{"compound": "B6 Mo1 Sc2", "space_group": "P6/mmm, #191", "method": "LDA (VWN)", "mean density of states in a window of roughly ±0.2 eV centred on EF [states/eV per atom]": 0.155}